crystal & system & theory & widest C–Si–O angle [°] \\
\hline
gaseous SiMe3(OEt)⁺ & doublet, cation of: ethoxytrimethylsilane & ωB97X-D3(BJ) & 118 \\